crystal, case, functional, remark, result
"slab model of the monoclinic Hf₀.₅Zr₀.₅O₂ (111) surface (P21/c, free-standing, 5 cation layers)", "49 Å² in-plane cell with alternate Hf and Zr layers, 4 O replaced by 4 × 2 F at each of the two surfaces", r²SCAN+rVV10, not checked against measurements, "vertical distance from cation layer 1 to cation layer 2, counted from the surface and averaged over the upper and lower faces 2.904 Å; vertical distance from cation layer 2 to cation layer 3, counted from the surface and averaged over the upper and lower faces 2.824 Å"
unsupported (101) slab of rutile GeO₂ (space group P42/mnm) containing 6 cation layers, "2×1 supercell, 5 HF adsorbed on each surface per 46 Å² cell", r²SCAN+rVV10, not checked against measurements; some molecules are loosely bound and turn easily; sensitive to the arrangement of H, cation layer 1–2 spacing (numbering from the higher-E_vac side) 2.412 Å; cation layer 2–3 spacing (numbering from the higher-E_vac side) 2.407 Å; cation layer 3–4 spacing (numbering from the higher-E_vac side) 2.408 Å; cation layer 4–5 spacing (numbering from the higher-E_vac side) 2.407 Å; cation layer 5–6 spacing (numbering from the higher-E_vac side) 2.411 Å